Simulation summary

We ran r2SCAN+rVV10 on Cs2In2O3 in P213 and found that its ΔEf is -1.54 eV atom⁻¹.
We ran r2SCAN on AuBaO₂ in P4/mmm and found that its width of the transparency window above the lowest plasmon is 0.07 eV, its hyperbolic bandwidth is 1.76 eV, its chroma C* is 37, its perceptual lightness L* is 53, its red–green coordinate a* is 36 and its b* is -8.
When SnRb₄CsP₃ in P2₁/c is calculated with HSE06, the calculated E_gap is 1.53 eV.
We ran r2SCAN on BiNaTe₂(210) in Fd3̄m and found that its surface formation energy is 0.30 J/m^2.
When Ta₂TiO₆ in P4₂/mnm is calculated with r2SCAN, the largest local moment is 0.90 μB, the saturation magnetization is 0.00 T, the magnitude of the spin polarization at the Fermi level is 0.00 % and the min(E_non-FM) − EFM is -33.4 meV per magnetic atom.
When NiMnO3 in R3c is calculated with r2SCAN+U, the largest local moment is 2.62 μB, the saturation magnetization is 0.25 T and the min(E_non-FM) − EFM is -33 meV per magnetic atom. Measurements on NiMnO3 (R-3) find an ordered moment of 2.2 μB (for Mn, neutron diffraction). Measurements on NiMnO3 (ilmenite, R-3) find a saturation magnetisation of 0.126 T (298 K).
When BeScAlTiO6 in P212121 is calculated with r2SCAN, the rigidity modulus is 112 GPa and the Young's modulus (Y) is 285 GPa.
We ran r2SCAN on Mn₂SbTe in P6̄m2 and found that its mean atomic volume is 23.4 Å3/atom.